Compound & Space group & Method & Result \\
\hline
Rb3HCl2 & P-3m1 & HSE06 & calculated direct band gap 4.93 eV; calculated E_gap with SO coupling 4.44 eV \\
La₃Ru₂Ag & No. 123 & r2SCAN & mean ε2 over 800–2500 nm (interband only, no Drude term) 37 \\
MnRh₆Sn & No. 123 & r2SCAN & Sn 5p PDOS per atom integrated over occupied states 2.6; occupied Sn 5p band centre relative to EF -4.41 eV \\
Mg₄PtAg & No. 12 & r2SCAN & g(EF) 0.28 per eV per atom \\
La₈GeSb₃Te₄ & No. 166 & r2SCAN+rVV10 & colour parameter L* 63; CIELAB red-green coordinate a* -3; b* (CIELAB color) -1; C* 3 \\
Ba3Fe2O5Te & P4/mmm & r2SCAN & Te 5s PDOS per atom integrated over occupied states 1.8; band center ε_5s − E_VBM of occupied Te states -9.73 eV; Te 5p PDOS per atom integrated over occupied states 5.3; band center ε_5p − E_VBM of occupied Te states -1.45 eV \\
Sr₂ZnPtO₆ & No. 148 & r2SCAN & bare plasma frequency ωpl 1.47 eV; Fermi velocity vF (rms) 1.72 ×10⁵ m/s; ρ0λ product 42.8 ×10⁻¹⁶ Ω m²; lowest plasma frequency ωp 1.37 eV; largest principal plasma frequency 1.65 eV; ρλ product along the best axis 34.3 ×10⁻¹⁶ Ω m² \\
Rb3Ag2FeCl9 & P-3m1 & HSE06 & largest sphere-integrated Fe moment magnitude 4.06 μ_B; largest sphere-integrated Ag moment magnitude 0.16 μ_B; largest sphere-integrated Cl moment magnitude 0.12 μ_B \\